Compound & System & Functional & Remark & Highest energy on the proposed pathway, relative to the vapour-phase reactant [eV] \\
\hline
surface reaction SiH2I2_ads → SiH2I_ads + I_ads on single-crystal Mo(321) & - & rev-vdW-DF2 & this method missed its lab check; it probably has a faster way to split; no saddle, as the path falls straight to the products; a reactant or product has no intact minimum; further bonds break past the saddle & -4.18 \\
Al(CH3)3* → Al(CH3)2* + CH3* on the Al/Co-terminated CoAl(110) surface with 14.3 preadsorbed Al atoms/nm² & slab area 0.91 × 10⁻¹⁴ cm² per cell & optB88-vdW//rev-vdW-DF2 & the same calculation in rev-vdW-DF2 missed its lab check on clean surfaces' barriers; no saddle, as the path falls straight to the products; DFT didn't follow the whole path; the top lies below the separated reactants or products & -1.41 \\
dissociation of adsorbed SiH3OC(CH3)(CHC(CH3)(O)) into adsorbed SiH2OC(CH3)(CHC(CH3)(O)) and an adsorbed H atom on the (0001) surface of Ru & - & rev-vdW-DF2 & this method missed its lab check; it probably has a faster way to split; no saddle, as the path falls straight to the products; a reactant or product has no intact minimum & -4.19 \\
reaction Al(CH3CH(CH2)CH3)3* → Al(CH3CH(CH2)CH3)2* + CH3CH(CH2)CH3* on Al-terminated θ-CuAl2(001) precovered with 1.6 CH3CH(CH2)CH3 per nm² & slab area 1.83 × 10⁻¹⁴ cm² per cell & rev-vdW-DF2 & this method missed its lab check on clean surfaces' barriers; counts from the reactant's rearranged layer; the top may be too high, as its layer is in a higher form than the reactant's; no saddle, as the path falls straight to the products & -1.39 \\
elementary step Zn(C2H5)F* + * → ZnF* + C2H5* on W(110) & - & RPBE//rev-vdW-DF2 & no saddle, as the path falls straight to the products; further bonds break past the saddle & -0.83 \\
TiBr4* → TiBr3* + Br* on the Al-terminated Al3Ti(110) surface & - & optB88-vdW//rev-vdW-DF2 & the same calculation in rev-vdW-DF2 missed its lab check; no saddle was found on the path & -2.04 \\
reaction HF* → F* + H* on N-terminated ε-TaN(10-11) & - & RPBE//rev-vdW-DF2 & no saddle, as the path falls straight to the products; a reactant or product has no intact minimum & -0.40 \\
reaction Cl2* → 2 Cl* on Si-terminated C49-TiSi2(021) (axes a < c < b) & - & r2SCAN+rVV10//rev-vdW-DF2 & the same calculation in rev-vdW-DF2 missed its lab check; no saddle, as the path falls straight to the products; a reactant or product has no intact minimum & -0.98 \\